{"compound": "Ir₆VNb", "space_group": "Fm3̄m", "method": "DFT (PBEsol)", "volume [A^3/atom]": 14.2}
{"compound": "Zn₂HgS₃", "space_group": "P3m1", "method": "DFT (PBEsol)", "volume [A^3/atom]": 21.2}